First-principles data

orthorhombic C1 Fe1 Ti3 [Cmcm] | r2SCAN | average QTAIM charge of Ti: 1.27 e | average QTAIM charge of Fe: -1.70 e | average QTAIM charge of C: -2.12 e